AsGa2AlN4 (space group Pm)
functional: DFT-LDA
remark: doubtful
hole effective mass (harmonic mean over directions): 0.884 m_0

SrLaGaO4 (space group I4mm), +1% biaxial strain in the (110) plane
functional: WC
remark: doubtful
hole effective mass (harmonic mean over directions): 2.314 m_0

ordered InSe0.25S0.75 (space group Pm, monoclinic), strained +3.6% in shear between [001] and [010]
functional: MS2
hole effective mass (harmonic mean over directions): 0.332 m_0

AlB3N4 (space group Imm2), at 3 GPa
functional: PBE+D4
remark: doubtful
hole effective mass (harmonic mean over directions): 1.136 m_0

ordered Mg0.5Zn0.5O (space group R-3m, rhombohedral)
functional: r2SCAN+rVV10
hole effective mass (harmonic mean over directions): 1.185 m_0

GeSi11 (space group Cm, monoclinic)
functional: GFN1-xTB (tight binding)
hole effective mass (harmonic mean over directions): 0.366 m_0
modulus of rigidity (Hill average): 43.57 GPa
Young's modulus (Voigt–Reuss–Hill average): 111.1 GPa
Poisson's ratio (Voigt–Reuss–Hill average): 0.275
empirical Vickers hardness estimate: 6.580 GPa

α-germanium selenide (space group Pnma, orthorhombic), -0.75% axial strain in the [001] direction
functional: DFT-LDA
remark: doubtful
hole effective mass (harmonic mean over directions): 1.391 m_0

SnGeHf2O8 (space group Cmm2), at 8 GPa
functional: r2SCAN meta-GGA
hole effective mass (harmonic mean over directions): 1.786 m_0